DFT results

According to optB88-vdW//r2SCAN+rVV10, the reaction O-H* + RuCp2 → O-Ru(C5H5)* + CpH (RuCp2 = bis(cyclopentadienyl)ruthenium) on SiOCH, modeled as methylated amorphous SiO$_{2}$ with 2.8 Si-CH$_{3}$ and 1.4 OH per nm² (cell footprint 1.45 nm²) (remark: r2SCAN+rVV10 missed its lab check on barriers; a lower path may exist; one patch of a glass that a learned potential made; the slab may have a lower form) has an energy barrier with respect to the adsorbed state of 1.95 eV and an apparent barrier (transition state vs. separated reactants) of 1.05 eV.

According to ωB97M-V//r2SCAN+rVV10, the reaction Si-H* + SiH2I2 → Si-I* + SiH3I on Si(100)-(2×1), with one H on each dimer atom (1.18 nm² cell) (remark: r2SCAN+rVV10 missed its lab check on barriers) has an energy barrier with respect to the adsorbed state of 1.56 eV and an apparent barrier (transition state vs. separated reactants) of 1.06 eV.